Simulation summary

| Crystal | Case | Method | Remark | Result |
|---|---|---|---|---|
| the aqueous cleavage of the Si-O bond of Si(OH)3-OC2H5 (a cluster model of deposited SiO2) by water | 3 further explicit waters, in pure water, an alternative to the lowest path found, associative path | LC-ωPBE-D3(BJ)/SMD//B3LYP-D4 | this method missed its lab check | ΔG‡(25 °C, largest rise from reactants or any earlier minimum) 93.7 kJ/mol |
| wet chemical oxidation of the Si-Si bond in silicon (cluster model Si(OH)3-SiH2F) by aqueous HO2⁻ | 3 further explicit waters, etchant at 1 mol/L, multistep oxidation | ωB97M-V/C-PCM//B3LYP-D4 | this method missed its lab check | ΔG‡(25 °C, largest rise from reactants or any earlier minimum) 34.2 kJ/mol; per-bond log10 TST rate (rate in s⁻¹) for 1 M etchant at T = 25 °C 6.8 |
| the aqueous cleavage of the Si-O bond of SiF3-OZr(OH)3 (a cluster model of a silicate of Zr) by HF with H3O⁺ | 3 further explicit waters, etchant at 1 mol/L, its parts already together, associative path | LC-ωPBE-D3(BJ)/SMD//B3LYP-D4 | this method missed its lab check; the metal has fewer neighbors than in many solids, so may react far more easily than its film; the metal may hold too few waters; forms with a further bridge, which can be much lower, were left out | ΔG‡(25 °C, largest rise from reactants or any earlier minimum) 39.5 kJ/mol; log10 of the reaction rate per bond in 1/s from the Eyring equation at 25 °C with the preassociated etchant complex at 1 M 5.9 |
| aqueous-phase scission of the zirconium–oxygen bond in ZrF3-OZr(OH)3 (a molecular model for ZrO2) by H3PO4 | 3 further explicit waters, etchant at 1 mol/L, a second alternative to the lowest path found, a path on which the metal first binds the new group | LC-ωPBE-D3(BJ)/SMD//B3LYP-D4 | this method missed its lab check; the metal has fewer neighbors than in many solids, so may react far more easily than its film; the metal may hold too few waters; ωB97M-V's barriers on metals are below measured ones; forms with a further bridge, which can be much lower, were left out | ΔG‡(25 °C, largest rise from reactants or any earlier minimum) 46.2 kJ/mol |
| the aqueous cleavage of the Si-N bond of Si(CH3)(NH2)2-NHSiH3 (a cluster model of SiCN) by HO2⁻ (keeping its O-O bond) | 3 further explicit waters, etchant at 1 mol/L, an alternative to the lowest path found, associative path | r2SCAN-D4/SMD//B3LYP-D4 | this method missed its lab check; ωB97M-V's Si-N barriers are far below those from measured etch rates | ΔG‡(25 °C, largest rise from reactants or any earlier minimum) 49.0 kJ/mol |
| breaking of the Hf-O bond in a cluster model of HfO2, Hf(OH)3-OHf(OH)3, on reaction with F⁻ in the aqueous phase | 4 further explicit waters, etchant at 1 mol/L, a path on which the metal first binds the new group | ωB97M-V/C-PCM//B3LYP-D4 | this method missed its lab check; the metal has fewer neighbors than in many solids, so may react far more easily than its film; the metal may hold too few waters; ωB97M-V's barriers on metals are below measured ones; forms with a further bridge, which can be much lower, were left out | ΔG‡(25 °C, largest rise from reactants or any earlier minimum) 57.2 kJ/mol; per-bond log10 TST rate (rate in s⁻¹) for 1 M etchant at T = 25 °C 2.8 |
| HF2⁻ attack on Si(OH)3-OH in aqueous solution with Si–O bond cleavage | 6 further explicit waters, etchant at 1 mol/L, an alternative to the lowest path found, associative path | ωB97M-V/SMD//B3LYP-D4 | this method missed its lab check | ΔG‡(25 °C, largest rise from reactants or any earlier minimum) 61.4 kJ/mol |
| aqueous-phase scission of the indium–nitrogen bond in InCl2(H2O)-NHIn(OH)2(H2O) (a molecular model for InN) by H3PO4 | 3 further explicit waters, etchant at 1 mol/L, an alternative to the lowest path found, a path on which the metal first binds the new group | ωB97M-V/SMD//B3LYP-D4 | this method missed its lab check; the metal has fewer neighbors than in many solids, so may react far more easily than its film; the metal may hold too few waters; ωB97M-V's barriers on metals are below measured ones; forms with a further bridge, which can be much lower, were left out | ΔG‡(25 °C, largest rise from reactants or any earlier minimum) 74.5 kJ/mol |
| breaking of the W-O bond in a cluster model of WO3, WO2(OH)-OWO2OH, on reaction with F⁻ in the aqueous phase | 1 further explicit water, etchant at 1 mol/L, a path on which the metal first binds the new group | ωB97M-V/SMD//B3LYP-D4 | this method missed its lab check; rough, as its top isn't a saddle; the metal has fewer neighbors than in many solids, so may react far more easily than its film; the metal may hold too few waters; with so few waters the barrier may be far off; ωB97M-V's barriers on metals are below measured ones; forms with a further bridge, which can be much lower, were left out | ΔG‡(25 °C, largest rise from reactants or any earlier minimum) 39.7 kJ/mol; per-bond log10 TST rate (rate in s⁻¹) for 1 M etchant at T = 25 °C 5.8 |
| reaction of NH2OH, via its O atom, with the In2O3 cluster model In(OH)2(H2O)-OIn(OH)2(H2O) that breaks the In–O bond in aqueous solution | 3 further explicit waters, etchant at 1 mol/L, an alternative to the lowest path found, a path on which the metal first binds the new group | ωB97M-V/C-PCM//B3LYP-D4 | this method missed its lab check; the metal has fewer neighbors than in many solids, so may react far more easily than its film; the metal may hold too few waters; ωB97M-V's barriers on metals are below measured ones; forms with a further bridge, which can be much lower, were left out | ΔG‡(25 °C, largest rise from reactants or any earlier minimum) 53.4 kJ/mol |
| HF2⁻-induced splitting of the Ti–N bond in the oxidized titanium nitride surface model Ti(OH)3-NHTi(OH)3 under aqueous conditions | 3 further explicit waters, etchant at 1 mol/L, a path on which the metal first binds the new group | PBE0-D3(BJ)/SMD//B3LYP-D4 | this method missed its lab check; the metal has fewer neighbors than in many solids, so may react far more easily than its film; the metal may hold too few waters; ωB97M-V's barriers on metals are below measured ones; forms with a further bridge, which can be much lower, were left out | ΔG‡(25 °C, largest rise from reactants or any earlier minimum) 12.3 kJ/mol; per-bond log10 TST rate (rate in s⁻¹) for 1 M etchant at T = 25 °C 10.6 |
| aqueous-phase scission of the molybdenum–oxygen bond in MoO2(OH)-OMoO2OH (a molecular model for MoO3) by H3PO4 | 1 further explicit water, etchant at 1 mol/L, a path on which the metal first binds the new group | LC-ωPBE-D3(BJ)/SMD//B3LYP-D4 | this method missed its lab check; the metal has fewer neighbors than in many solids, so may react far more easily than its film; the metal may hold too few waters; ωB97M-V's barriers on metals are below measured ones; forms with a further bridge, which can be much lower, were left out | ΔG‡(25 °C, largest rise from reactants or any earlier minimum) 35.9 kJ/mol; per-bond log10 TST rate (rate in s⁻¹) for 1 M etchant at T = 25 °C 6.5 |
| reaction of H2O2 with Ge(SiH3)3–OH (model compound for SiGe) in water that cleaves the Ge–O linkage but not the reagent's O–O bond | 3 further explicit waters, etchant at 1 mol/L, direct path with no adduct | ωB97M-V/C-PCM//B3LYP-D4 | this method missed its lab check | ΔG‡(25 °C, largest rise from reactants or any earlier minimum) 107.3 kJ/mol; per-bond log10 TST rate (rate in s⁻¹) for 1 M etchant at T = 25 °C -6.0 |
| the aqueous cleavage of the Si-O bond of Si(OH)3-OSO2OH (a cluster model of SiO2 in sulfuric acid) by HO2⁻ (keeping its O-O bond) | 3 further explicit waters, etchant at 1 mol/L, associative path | PBE0-D3(BJ)/SMD//B3LYP-D4 | this method missed its lab check | ΔG‡(25 °C, largest rise from reactants or any earlier minimum) 49.9 kJ/mol; per-bond log10 TST rate (rate in s⁻¹) for 1 M etchant at T = 25 °C 4.1 |
| aqueous reaction Si(OH)3-NH2 + HF2⁻ (Si–N scission, SiN_x cluster model) | 6 further explicit waters, etchant at 1 mol/L, associative path | LC-ωPBE-D3(BJ)/SMD//B3LYP-D4 | this method missed its lab check; ωB97M-V's Si-N barriers are far below those from measured etch rates | ΔG‡(25 °C, largest rise from reactants or any earlier minimum) 26.6 kJ/mol; per-bond log10 TST rate (rate in s⁻¹) for 1 M etchant at T = 25 °C 8.1 |
| aqueous cleavage of the Sn-O bond of Sn(OH)3-OIn(OH)2(H2O) (a cluster model of an oxide of In, Ga, Zn or Sn, such as IGZO or ITO) by F⁻ | 3 further explicit waters, etchant at 1 mol/L, a path on which the metal first binds the new group | ωB97M-V/SMD//B3LYP-D4 | this method missed its lab check; the metal has fewer neighbors than in many solids, so may react far more easily than its film; the metal may hold too few waters; ωB97M-V's barriers on metals are below measured ones; forms with a further bridge, which can be much lower, were left out | ΔG‡(25 °C, largest rise from reactants or any earlier minimum) 57.1 kJ/mol; per-bond log10 TST rate (rate in s⁻¹) for 1 M etchant at T = 25 °C 2.8 |